Simulation summary

Q: What does GGA-PBEsol give for orthorhombic MgO$_4$V$_2$ (space group Cmcm, orthorhombic) (spins ferromagnetic)?
A: The magnetic moment is 0.5 μB/atom.

Task: estimate the HSE06+D3 result for trigonal AlAsSSi (space group P3m1, trigonal).
Answer: calculated band gap 1.9 eV

Task: estimate the LDA result for monoclinic ordered Mo$_{0.5}$W$_{2.5}$Ir$_2$Ni (space group Cm, monoclinic) (+2.4% biaxial strain in the (001) plane).
Answer: density of states within about 0.4 eV of the Fermi level 0.792 states/eV per atom

Task: estimate the HSE result for tetragonal Au$_4$Ta$_7$Ti (space group I4mm, tetragonal).
Answer: density of states within about 0.4 eV of the Fermi level 0.642 states/eV per atom

Task: estimate the SevenNet-l3i5 (machine-learned potential) result for NbCr3Al2C2 (space group P3m1).
Answer: bulk modulus 164 GPa

Q: What does LDA give for monoclinic Cu$_3$In$_4$ (space group C2/m, monoclinic)?
A: The calculated band gap is 0.0 eV.

Task: estimate the HSE result for hexagonal AgMg$_3$RhY$_3$Zn (space group P-6, hexagonal).
Answer: calculated band gap 0.0 eV

Task: estimate the SCAN+rVV10 result for trigonal Be$_3$SeTe$_5$Zn$_3$ (space group P3m1, trigonal).
Answer: formation energy -0.5 eV/atom